DFT results

At the DD-PBE0 level, an O vacancy in amorphous In-Ga-Zn oxide (In:Ga:Zn = 4:1:1) (174-atom sample no. 1) (remark: a learned potential made the glass; not checked against measurements; the highest saddle's energy is only estimated) shows a long-range Em from the lowest-energy site in the +2 charge state of 1.43 eV. At the PBEsol + Boltzmann transport with a constant mean free path level, Pu2C3-type La2C3 (r2SCAN structure) (remark: not checked against measurements) shows an orbital MR (B ⊥ I, Bλ = 100 T nm, three-axis average) of 3.5 %, an orbital MR (B ⊥ I, Bλ = 1000 T nm, three-axis average) of 84 %, a longitudinal orbital magnetoresistance Δρ/ρ at Bℓ = 100 T nm, averaged over three axes of 1.3 % and a longitudinal orbital magnetoresistance Δρ/ρ at Bℓ = 1000 T nm, averaged over three axes of 21 %. At the ωB97M-V//PBE0-D3(BJ) level, the gas-phase reaction Al(Me-amd)(C2H5)2 → AlH(Me-amd)(C2H5) + C2H4 (Me-amd: N,N'-dimethylacetamidinate) (remark: this method missed its lab check) shows an enthalpy of reaction at 298 K of 121.4 kJ mol⁻¹. According to ωB97M-V//ωB97X-D3(BJ), the gas-phase dissociation SnMe3(OAc)⁺ → SnMe2(OAc)⁺ + CH3 (remark: not checked against measurements) has a ΔE of dissociation at 0 K of 0.48 eV. At the HSE06 on r2SCAN geometries level, a Zn atom (bonded to 4 O; 3.74 Å from the defect) at an O vacancy (charge 0; the missing O was bonded to 1 In, 1 Ga and 1 Zn; nearest metals Ga at 1.5 Å, Zn at 1.7 Å, In at 2.4 Å, Zn at 3.2 Å and In at 3.7 Å) in amorphous indium gallium zinc oxide with an atomic ratio of In:Ga:Zn = 5:1:6 (remark: such values missed their lab check; a learned potential made the glass) shows a ⁶⁷Zn NMR quadrupolar coupling parameter C_Q of 16.9 MHz. At the LDA level, perovskite SrHfO3 with 2 N substituting for O and 1 O vacancy per 8 formula units (lowest arrangement found, stress-free, space group P1, pseudocubic axes a ≤ b ≤ c, single domain at 0 K and fixed strain) (remark: the same calculation in r2SCAN+rVV10 missed its lab check) shows an isotropic average of the static dielectric tensor of 28.2, a static relative permittivity along the a axis of 28.3, a static dielectric tensor component εbb of 28.7 and a static dielectric constant along c of 27.6. According to CCSD(T)//ωB97X-D3(BJ), O atom loss from gaseous RuOCl3 to form RuCl3 (remark: not checked against measurements; some of this molecule's thresholds have a large triples correction) has a BDE at 0 K of 4.25 eV. At the rev-vdW-DF2 on r2SCAN+rVV10 geometries level, Mn single atom on suspended monolayer h-BN with a single V_B defect (remark: not checked against measurements; leaving the opening costs more) shows an out-of-plane migration barrier through the layer from the landing site of 0.75 eV. At the LDA level, ZnO (wurtzite), Si content 4.17% of cation sites, compensating cation vacancies 4.17% of cation sites (stress-free, one quasi-random Zn44Si2O48 cell) (remark: not checked against measurements) shows an ε⊥^S (static, E ⊥ c) of 9.31 and a static dielectric constant along c at fixed strain of 10.35. At the rev-vdW-DF2 level, the band of the O-H stretch of hydrogen-bonded OH bonded to Si (the higher in wavenumber of 2 such; 2 modes per cell) at the reacting site after the step O-SiHCl2* + H2O → O-SiHCl(OH)* + HCl (earlier: SiHCl3 binds at O-H and loses Cl as HCl) on amorphous SiO2 with 4.1 OH/nm² (1.5 nm² cell) (remark: not checked against measurements; one small patch, and a learned potential made the glass; the product may have lower forms) shows an IR intensity per cell from the dynamic dipole normal to the surface of 93 km/mol. At the r2SCAN+rVV10 level, P_Mo point defect in suspended monolayer 2H-MoTe2 (remark: a lower bound, as the guest's own compounds aren't counted; not checked against measurements) shows an E_f(q=0) under Mo-rich conditions with black P as the P reference of 3.15 eV and an E_f(q=0) under Te-rich conditions with black P as the P reference of 2.49 eV. At the r2SCAN-D4/SMD//B3LYP-D4 level, the aqueous cleavage of the Si-Cl bond of Si(OSiH3)(OH)2-Cl (a cluster model of SiO2 with leftover Cl) by HF (3 further explicit waters, etchant at 1 mol/L, associative path) (remark: this method missed its lab check) shows a Gibbs free energy barrier at 25 °C (largest rise from the reactants or any preceding minimum) of 38.4 kJ mol⁻¹ and a common logarithm of the transition-state theory (TST) rate per bond per second in 1 molar etchant at 25 °C of 6.1. At the r2SCAN + harmonic transition-state theory level, V_O near the HfSiO4/Si(001) interface (0.4 Å into the amorphous HfSiO4 from interface 1, the upper (001) face of Si against HfSiO4, total charge +1, reaction: H in the O vacancy → the vacancy + H on a nearby anion) (remark: one path at one site in one model; only H's modes are counted; no tunnelling; not checked against measurements) shows a hydrogen/deuterium rate ratio of the forward reaction at 125 °C of 1.8 and a hydrogen/deuterium rate ratio of the forward reaction at 400 °C of 1.6. At the PBEsol on r2SCAN geometries level, substitutional Ir on the Ti site in amorphous TiSi (mean over sites) (remark: not checked against measurements; a learned potential made the glass; some hops differ from the host atom's; sites were chosen for an easy hop of the host's atom) shows a dopant–vacancy pair binding energy, adjacent Ti vacancy, positive if attractive of -0.14 eV and a vacancy-mechanism activation energy referenced to Ti self-diffusion, ΔEm − Eb with Eb positive for attraction of 0.04 eV. At the HSE06 on r2SCAN+rVV10 geometries level, tetragonal HfO2 (P42/nmc) with cation sites 6.25% occupied by Mo and 3.12% vacant as charge compensation (stress-free, one quasi-random Hf29Mo2O64 cell) (remark: not checked against measurements; the tetragonal cell is distorted, and is tetragonal only on average) shows a calculated band gap Eg (counting any defect levels) of 3.39 eV. At the PBEsol ΔSCF on r2SCAN+rVV10 geometries level, a surface Zr atom (bonded to 5 O, and to Cl of the adsorbate; 0.8 Å below the adsorbate-free surface's top heavy atom) beside reacted AlCl3 (split into AlCl2 (on O and Zr) and Cl (on Zr)) on pristine monoclinic ZrO2(-111) (coverage 0.75 per nm²) (remark: its lab check passed, but had no case like this; other products may be lower; less sure for a transition metal in a compound) shows a Zr 3d5/2 BE shift from the substrate signal of -0.03 eV. At the dielectric-dependent r2SCAN hybrid on r2SCAN geometries level, interstitial H at the threading screw (c-type) dislocation in GaN (P63mc) (Burgers vector [0001], line along [0001], lowest core structure found, one defect per 10.4 Å of line) (remark: the same calculation in r2SCAN missed its lab check in Si) shows a binding energy to the dislocation in charge state +1 (positive = attractive) of 2.19 eV. At the B2GP-PLYP-D3(BJ)//ωB97X-D3(BJ) level, O atom loss from gaseous PdOCl to form PdCl (remark: not checked against measurements) shows a BDE at 0 K of 2.37 eV. According to r2SCAN, an O atom (bonded to 2 Ga and 2 Zn; 2.85 Å from the defect) at an O vacancy holding one H (charge -1; as H on metal; the missing O was bonded to 2 Ga and 1 Zn; nearest metals Ga at 1.8 Å, Zn at 2.0 Å, Ga at 2.8 Å, Zn at 3.1 Å and Zn at 3.6 Å) in low-density a-InGaZnO4 (ρ = 5.24 g/cm³) (remark: such values missed their lab check; a learned potential made the glass; it may ionize in a larger cell; metals trap two of the electrons, and in HSE06 such forms are almost never as stable as charge +1) has a ¹⁷O NMR quadrupolar coupling parameter C_Q of 2.26 MHz and an asymmetry parameter η of the electric field gradient tensor of 0.78. At the PBEsol (partly with r2SCAN force constants) + T-matrix level, Sb_Al in corundum (Al2O3) (neutral) (remark: not checked against measurements) shows a frequency of resonant phonon scattering of 3.6 THz. According to PBEsol + Landauer transport, the Σ57 (227)[1-10] symmetric tilt grain boundary in fcc Rh (remark: the same calculation in r2SCAN missed its lab check; may include another fault beside the boundary) has a resistance-area product of 0.336 fΩ m², an average electron reflection coefficient of 44.2 % and an area-normalised Landauer conductance, G/A of 1.316 ×10¹⁵ S/m². According to HSE06, Si_i in zinc-blende InAs (F-43m, #216) (charge +2) has a Si-As bond length (4 nearest As atoms) of 2.59 Å, a force constant k of the Si–As stretch (4 nearest As atoms) of 1.7 eV/Å², a Si-In bond length (6 nearest In atoms) of 3.20 Å and a force constant k of the Si–In stretch (6 nearest In atoms) of 1.9 eV/Å². According to optB88-vdW//rev-vdW-DF2, the reaction NbCp(CO)4* → Nb(cyclo[CCHCHCHCH])(CO)4* + H* on Si-terminated NbSi2(10-12) precovered with 15.6 Nb per nm² (2.05 nm² cell) (remark: the same calculation in rev-vdW-DF2 missed its lab check on clean surfaces' barriers; the barrier may be too high, as the path starts above the reactants' lowest state) has a TS energy vs. gas-phase reactant of -6.74 eV. At the harmonic transition-state theory on RPBE//rev-vdW-DF2 level, *Al(CH3)ClF → *Al(CH3)Cl + *F on Al3Ta(110) (Al-terminated) shows a log₁₀ of the forward rate constant kf (s⁻¹) at 200 °C of 6.7, a log₁₀ of the forward rate constant kf (s⁻¹) at 300 °C of 7.9, a log₁₀ of the forward rate constant kf (s⁻¹) at 400 °C of 8.7, a log10 kb (s⁻¹ per site, unit coverages) at 300 °C of 13.0 and a common logarithm of the reaction probability per molecule striking the surface from the gas at 300 °C of 0.0.